Calculated properties

[r2SCAN+DMFT at 600 K with a fixed double counting] Ni-Mn-Ga compound Ni2MnGa (I4/mmm), double counting: fixed, kelvin: 600: thermoelectric power factor S²σ of the paramagnetic phase at 600 K from DMFT = 0.0 μW/(cm K²)
[AMSET without the carriers' screening of phonons (r2SCAN's bands fitted to HSE06's, with spin-orbit coupling)] YScSe3 (yttrium scandium selenide) (Pnma), temperature: 600, bands: hse06, carriers: electrons, doping: 19: Seebeck coefficient calculated with AMSET at 600 K and an electron concentration of 10¹⁹ cm⁻³ = -448 μV/K, n-type PF_max at 600 K calculated with AMSET = 4.6 μW/(cm K²), peak n-type thermoelectric power factor S²σ at 600 K along the most favorable axis, from AMSET = 8.0 μW/(cm K²), AMSET n-type PF_best/PF_worst at 600 K and the optimal doping for the best axis = 2.8, peak dimensionless figure of merit for electron carriers at 600 K with an assumed phonon thermal conductivity κ_ph = 0.25